{"compound": "CsCaNpBr₆", "space_group": "#163", "method": "r2SCAN+U", "local magnetic moment on Np [Bohr magnetons]": 3.78}